compound & space group & case & method & result \\
\hline
BaSrBe$_4$N$_4$ & P4/mbm & (001) facet & band alignment in G0W0 (on r²SCAN's bands) & G₀W₀ ionisation potential (IP) 2.37 eV; depth of the G0W0 conduction band minimum below the vacuum level at the most stable surface -0.68 eV \\
ZnGaOF3 & Pmn21 & (010) surface & band alignment in G0W0 (on r²SCAN's bands) & G₀W₀ ionisation potential (IP) 9.85 eV; depth of the G0W0 conduction band minimum below the vacuum level at the most stable surface 4.02 eV \\
GaOF & Pmmn & (1 0 0) surface, atoms: as cut & band alignment in G0W0 (on r²SCAN's bands) & G₀W₀ ionisation potential (IP) 7.71 eV; electron affinity from one-shot GW 1.53 eV \\
KBiO2 & C2/c & (010) surface, against: water & G0W0 from r²SCAN, with the vacuum from r²SCAN & G₀W₀ ionisation potential (IP) 4.98 eV; electron affinity from one-shot GW 1.55 eV \\